{"formula": "Si", "case": "substitutional N neighboring the N interstitial, defect charge 0, C2 point symmetry", "xc": "r²SCAN", "N–Si separation averaged over 3 neighbours of the defect's other nitrogen atom (64-site supercell, single-k-point sampling) [angstrom]": 1.798, "average distance between one of the two defect N atoms and 3 neighboring Si atoms (64-site supercell, single k-point) [angstrom]": 1.799, "net spin magnetic moment [Bohr magnetons]": 0}